crystal; symmetry; system; theory; result
In5Ga3Se6S2; P3m1; Br substituting for Se (site 2 of 6), 4.17% Br; r2SCAN-L; calculated gap between the highest occupied and lowest unoccupied levels 0.000 eV
Co₂Pt₂Cu₃ (001) surface; C2/m; 11.9 Å thick; r²SCAN; net magnetic moment μ 0.64 Bohr magnetons per atom
V₃B₄ (010) surface; Immm; 7.5 Å thick; HSE06; calculated E_gap 0.00 eV
LaTiGe₃; P6₃/mmc; -; HSEsol; average DOS within approximately ±0.4 eV of the Fermi level 0.219 states/eV per atom